Compound  Symmetry  Theory  Remark  Result
Al2AgAsTe2  I-4m2, No. 119  HLE17  doubtful  hole conductivity effective mass (directional harmonic mean) 0.833 m₀
Zn5Mg2S7  R3m, No. 160  r2SCAN  -  hole conductivity effective mass (directional harmonic mean) 0.601 m₀
Sn2HfBa3O9  P-3m1, No. 164  vdW-DF3-opt1  -  hole conductivity effective mass (directional harmonic mean) 1.101 m₀
HgBiOS  C2  r2SCAN  doubtful  hole conductivity effective mass (directional harmonic mean) 1.521 m₀
AlGa3InP5  Cm, No. 8  LDA  -  hole conductivity effective mass (directional harmonic mean) 0.372 m₀; excess enthalpy over a mechanical mixture of Imm2 Ga4AlP5 and Imm2 In4AlP5 10.47 meV/atom
Ca2CN2F2  P-3m1, No. 164  PBEsol  doubtful  hole conductivity effective mass (directional harmonic mean) 4.192 m₀
TiHfN2Br2  P2/m, No. 10  HSE06+D3(BJ)  -  hole conductivity effective mass (directional harmonic mean) 0.886 m₀; G_H 29.30 GPa; modulus of elasticity (Hill average) 76.56 GPa; highest Gamma-point phonon wavenumber of the calculated cell 743.8 cm^-1; excess enthalpy over a mechanical mixture of R-3m TiNBr and R-3m HfNBr 18.00 meV/atom; Poisson's ratio from the Hill-averaged bulk and shear moduli 0.306
NbTaRb2S6  Imm2, No. 44  r2SCAN  -  hole conductivity effective mass (directional harmonic mean) 0.958 m₀; G_H 8.59 GPa; modulus of elasticity (Hill average) 23.15 GPa; Poisson's ratio from the Hill-averaged bulk and shear moduli 0.347; longitudinal wave velocity of the polycrystalline aggregate 3.086 km/s; polycrystalline transverse sound velocity 1.493 km/s
ordered InP0.8As0.2  R3m, No. 160  PBEsol  doubtful: the gap is so narrow that the bands may be inverted  hole conductivity effective mass (directional harmonic mean) 0.072 m₀
Al3GaInSb5  Imm2, No. 44  LDA  -  hole conductivity effective mass (directional harmonic mean) 0.121 m₀
GaAl7Sr2S14  P1, No. 1  r2SCAN+rVV10  doubtful  hole conductivity effective mass (directional harmonic mean) 1.054 m₀
In2Ba2O5  P4/mmm, No. 123  r2SCAN+rVV10  doubtful  hole conductivity effective mass (directional harmonic mean) 0.759 m₀